[r2SCAN+rVV10] ZnGaSnSb3 (P21): density = 5.68 g/cm³, energy above competing phases = 16 meV/atom, cohesive energy = 2.87 eV/atom
[r²SCAN] LiTi3CN3 (Pm-3m): density = 4.57 g/cm³, energy above competing phases = 137 meV/atom, cohesive energy = 6.08 eV/atom, states at Fermi level = 0.16 per eV per atom
[r²SCAN] tetragonal Hf3Si (I-4, no. 82): density = 11.79 g/cm³, energy above competing phases = 54 meV/atom, cohesive energy = 6.48 eV/atom, states at Fermi level = 0.92 per eV per atom
[GGA-PBEsol] ScMoFeRu3Ga2 (Cmme): density = 9.57 g/cm³, energy above competing phases = 37 meV/atom, states at Fermi level = 0.70 per eV per atom
[r²SCAN] monoclinic Pt4Au5P (C2/m, no. 12): density = 18.10 g/cm³, energy above competing phases = 17 meV/atom, cohesive energy = 4.46 eV/atom, states at Fermi level = 0.33 per eV per atom
[r2SCAN+U] orthorhombic RbTlFeCrVO5(PO4) (Pnma, no. 62): density = 4.69 g/cm³, energy above competing phases = 3 meV/atom
[r2SCAN+rVV10] triclinic Te4SO4 (P-1, no. 2), no spin: density = 5.12 g/cm³, cohesive energy = 3.44 eV/atom
[r2SCAN+U] MnCrBO4 (Pnma): density = 4.61 g/cm³
[GGA-PBEsol] tetragonal Ti3OsIr (P4mm, no. 99): density = 11.90 g/cm³, energy above competing phases = 11 meV/atom, states at Fermi level = 0.35 per eV per atom
[r²SCAN] B2 ScCu: density = 5.32 g/cm³, energy above competing phases = -36 meV/atom, cohesive energy = 4.23 eV/atom, states at Fermi level = 0.62 per eV per atom
[r²SCAN] rhombohedral In (R-3m, no. 166), no spin: density = 7.02 g/cm³, cohesive energy = 2.40 eV/atom, states at Fermi level = 0.395 per eV per atom; vs observed: In (I4/mmm): cohesive energy = 2.52 eV per atom (0 K); In (face-centred tetragonal, I4/mmm): density = 7.3 g/cm³ (293 K)
[r²SCAN] trigonal BaRu2O6 (P-31m, no. 162): density = 5.38 g/cm³, energy above competing phases = -34 meV/atom, cohesive energy = 5.19 eV/atom